At the r²SCAN+rVV10 level, the reaction B-N + NH3 → B-NH2 + H-N of one molecule with one B-N bond in amorphous sp²-BN (at one 1.48 Å bond picked for a low transition state, with the attacked B bonded to 3 N, and the leaving N to 3 B at angles of 102° and 143° to the bond, in the product) (remark: the glass is a bond-switching model; other bonds change too) shows an internuclear distance r between the attacked boron and the leaving nitrogen of 3.46 Å, a distance between the attacked B and the N of the molecule of 1.40 Å, a separation between the incoming molecule's N and the transferred H of 3.38 Å and a distance between the leaving-group nitrogen and the transferring hydrogen of 1.02 Å.